Computed values

According to r2SCAN, Zr2Pd2P3 in C2/m has an orbital-resolved DOS at EF for Zr 4d (eV⁻¹ per Zr atom) of 0.41, an orbital-resolved DOS at EF for Pd 4d (eV⁻¹ per Pd atom) of 0.18 and an orbital-resolved DOS at EF for P 3p (eV⁻¹ per P atom) of 0.17.
At the r2SCAN level, Sc2HfCuAu2Zn3 in Amm2, #38 shows an orbital-resolved DOS at EF for Sc 3d (eV⁻¹ per Sc atom) of 1.15, an orbital-resolved DOS at EF for Hf 5d (eV⁻¹ per Hf atom) of 1.17, an orbital-resolved DOS at EF for Cu 3d (eV⁻¹ per Cu atom) of 0.081, an orbital-resolved DOS at EF for Au 5d (eV⁻¹ per Au atom) of 0.083 and an orbital-resolved DOS at EF for Zn 3d (eV⁻¹ per Zn atom) of 0.011.
At the r2SCAN level, CoNiP in F-43m, #216 shows an orbital-resolved DOS at EF for Co 3d (eV⁻¹ per Co atom) of 0.52, an orbital-resolved DOS at EF for Ni 3d (eV⁻¹ per Ni atom) of 0.35 and an orbital-resolved DOS at EF for P 3p (eV⁻¹ per P atom) of 0.23.
At the r2SCAN level, YPt8 in I4/mmm, #139 shows an orbital-resolved DOS at EF for Y 4d (eV⁻¹ per Y atom) of 0.14 and an orbital-resolved DOS at EF for Pt 5d (eV⁻¹ per Pt atom) of 1.10.
At the r2SCAN level, Y3Ag2Ga in P-3m1, #164 shows an orbital-resolved DOS at EF for Y 4d (eV⁻¹ per Y atom) of 0.97, an orbital-resolved DOS at EF for Ag 4d (eV⁻¹ per Ag atom) of 0.060, an orbital-resolved DOS at EF for Ga 4s (eV⁻¹ per Ga atom) of 0.027 and an orbital-resolved DOS at EF for Ga 4p (eV⁻¹ per Ga atom) of 0.34.
According to r2SCAN, SrPt4Ge2 in P42/mnm, #136 has an orbital-resolved DOS at EF for Sr 4d (eV⁻¹ per Sr atom) of 0.29, an orbital-resolved DOS at EF for Pt 5d (eV⁻¹ per Pt atom) of 0.34, an orbital-resolved DOS at EF for Ge 4s (eV⁻¹ per Ge atom) of 0.053 and an orbital-resolved DOS at EF for Ge 4p (eV⁻¹ per Ge atom) of 0.40.
At the r2SCAN level, YRhAg in P63/mmc, #194 shows an orbital-resolved DOS at EF for Y 4d (eV⁻¹ per Y atom) of 0.53, an orbital-resolved DOS at EF for Rh 4d (eV⁻¹ per Rh atom) of 0.43 and an orbital-resolved DOS at EF for Ag 4d (eV⁻¹ per Ag atom) of 0.062.
According to r2SCAN, SrAu4Sn6 in I-42m, #121 has an orbital-resolved DOS at EF for Sr 4d (eV⁻¹ per Sr atom) of 0.22, an orbital-resolved DOS at EF for Au 5d (eV⁻¹ per Au atom) of 0.056, an orbital-resolved DOS at EF for Sn 5s (eV⁻¹ per Sn atom) of 0.048 and an orbital-resolved DOS at EF for Sn 5p (eV⁻¹ per Sn atom) of 0.33.
According to r2SCAN, CoNi6Pd in P4/mmm, #123 has an orbital-resolved DOS at EF for Co 3d (eV⁻¹ per Co atom) of 0.75, an orbital-resolved DOS at EF for Ni 3d (eV⁻¹ per Ni atom) of 0.93 and an orbital-resolved DOS at EF for Pd 4d (eV⁻¹ per Pd atom) of 0.46.
At the r2SCAN level, cobalt digermanide (CoGe2) in Pnnm, #58 shows an orbital-resolved DOS at EF for Co 3d (eV⁻¹ per Co atom) of 0.29, an orbital-resolved DOS at EF for Ge 4s (eV⁻¹ per Ge atom) of 0.035 and an orbital-resolved DOS at EF for Ge 4p (eV⁻¹ per Ge atom) of 0.16.
At the r2SCAN level, CaFeAl3 in Pm-3m, #221 shows an orbital-resolved DOS at EF for Ca 3d (eV⁻¹ per Ca atom) of 0.22, an orbital-resolved DOS at EF for Fe 3d (eV⁻¹ per Fe atom) of 0.42 and an orbital-resolved DOS at EF for Al 3p (eV⁻¹ per Al atom) of 0.13.
At the r2SCAN level, ScCr2B6 in Immm, #71 shows an orbital-resolved DOS at EF for Sc 3d (eV⁻¹ per Sc atom) of 0.31, an orbital-resolved DOS at EF for Cr 3d (eV⁻¹ per Cr atom) of 1.09 and an orbital-resolved DOS at EF for B 2p (eV⁻¹ per B atom) of 0.11.
At the r2SCAN level, Sc4NiCu2Al in R-3m, #166 shows an orbital-resolved DOS at EF for Sc 3d (eV⁻¹ per Sc atom) of 0.84, an orbital-resolved DOS at EF for Ni 3d (eV⁻¹ per Ni atom) of 0.33, an orbital-resolved DOS at EF for Cu 3d (eV⁻¹ per Cu atom) of 0.13 and an orbital-resolved DOS at EF for Al 3p (eV⁻¹ per Al atom) of 0.40.
According to r2SCAN, Ba2Au4ZnSi3 in P-4m2 has an orbital-resolved DOS at EF for Ba 5d (eV⁻¹ per Ba atom) of 0.47, an orbital-resolved DOS at EF for Au 5d (eV⁻¹ per Au atom) of 0.11, an orbital-resolved DOS at EF for Zn 3d (eV⁻¹ per Zn atom) of 0.006 and an orbital-resolved DOS at EF for Si 3p (eV⁻¹ per Si atom) of 0.50.
According to r2SCAN+rVV10, Sn4SbAsSe2 in P2/m has an orbital-resolved DOS at EF for Sn 5s (eV⁻¹ per Sn atom) of 0.25, an orbital-resolved DOS at EF for Sn 5p (eV⁻¹ per Sn atom) of 0.25, an orbital-resolved DOS at EF for Sb 5s (eV⁻¹ per Sb atom) of 0.019, an orbital-resolved DOS at EF for Sb 5p (eV⁻¹ per Sb atom) of 0.71, an orbital-resolved DOS at EF for As 4s (eV⁻¹ per As atom) of 0.024 and an orbital-resolved DOS at EF for As 4p (eV⁻¹ per As atom) of 0.51.
At the r2SCAN level, Zr6GaSn in Pm-3 shows an orbital-resolved DOS at EF for Zr 4d (eV⁻¹ per Zr atom) of 0.99, an orbital-resolved DOS at EF for Ga 4s (eV⁻¹ per Ga atom) of 0.032, an orbital-resolved DOS at EF for Ga 4p (eV⁻¹ per Ga atom) of 0.23, an orbital-resolved DOS at EF for Sn 5s (eV⁻¹ per Sn atom) of 0.036 and an orbital-resolved DOS at EF for Sn 5p (eV⁻¹ per Sn atom) of 0.29.
According to r2SCAN, TaCoPd in Cmcm, #63 has an orbital-resolved DOS at EF for Ta 5d (eV⁻¹ per Ta atom) of 0.52, an orbital-resolved DOS at EF for Co 3d (eV⁻¹ per Co atom) of 0.44 and an orbital-resolved DOS at EF for Pd 4d (eV⁻¹ per Pd atom) of 0.16.
At the r2SCAN level, CaMg14Si in Amm2, #38 shows an orbital-resolved DOS at EF for Ca 3d (eV⁻¹ per Ca atom) of 0.72 and an orbital-resolved DOS at EF for Si 3p (eV⁻¹ per Si atom) of 0.50.
According to r2SCAN, Nb12NiAl3 in Pmmm, #47 has an orbital-resolved DOS at EF for Nb 4d (eV⁻¹ per Nb atom) of 1.30, an orbital-resolved DOS at EF for Ni 3d (eV⁻¹ per Ni atom) of 0.96 and an orbital-resolved DOS at EF for Al 3p (eV⁻¹ per Al atom) of 0.34.
At the r2SCAN level, U2Co3Al in P63/mmc shows an orbital-resolved DOS at EF for U 6d (eV⁻¹ per U atom) of 0.32, an orbital-resolved DOS at EF for U 5f (eV⁻¹ per U atom) of 1.43, an orbital-resolved DOS at EF for Co 3d (eV⁻¹ per Co atom) of 0.67 and an orbital-resolved DOS at EF for Al 3p (eV⁻¹ per Al atom) of 0.24.
According to r2SCAN, HfNbAs2Te2 in Imm2, #44 has an orbital-resolved DOS at EF for Hf 5d (eV⁻¹ per Hf atom) of 0.34, an orbital-resolved DOS at EF for Nb 4d (eV⁻¹ per Nb atom) of 0.66, an orbital-resolved DOS at EF for As 4s (eV⁻¹ per As atom) of 0.031, an orbital-resolved DOS at EF for As 4p (eV⁻¹ per As atom) of 0.21, an orbital-resolved DOS at EF for Te 5s (eV⁻¹ per Te atom) of 0.013 and an orbital-resolved DOS at EF for Te 5p (eV⁻¹ per Te atom) of 0.34.
At the r2SCAN level, Pt3B2 in R-3c, #167 shows an orbital-resolved DOS at EF for Pt 5d (eV⁻¹ per Pt atom) of 0.097 and an orbital-resolved DOS at EF for B 2p (eV⁻¹ per B atom) of 0.092.
According to r2SCAN, Mg3ZnIn12 in P4/mmm has an orbital-resolved DOS at EF for Zn 3d (eV⁻¹ per Zn atom) of 0.006, an orbital-resolved DOS at EF for In 5s (eV⁻¹ per In atom) of 0.11 and an orbital-resolved DOS at EF for In 5p (eV⁻¹ per In atom) of 0.29.
According to r2SCAN, Mg2CuZn in Cmcm, #63 has an orbital-resolved DOS at EF for Cu 3d (eV⁻¹ per Cu atom) of 0.050 and an orbital-resolved DOS at EF for Zn 3d (eV⁻¹ per Zn atom) of 0.004.